First-principles data

PBE predicts that MgZnO2 (R-3m) (+2% biaxial strain in the (0001) plane, other dimensions held) has a mean NN distance of 2.164 angstrom, a minimum first-shell coordination distance d<sub>min</sub> of Mg of 2.153 angstrom and a maximum first-shell Mg–neighbour separation r<sub>max</sub> of 2.153 angstrom.
PBE predicts that the Ti-W-Ru-Ag compound TiWRuAg (P4mm) (in the unit cell of TiWRuCu) has a mean NN distance of 2.611 angstrom and a ⟨d⟩ from the Ag site to its 14 NNs of 2.863 angstrom.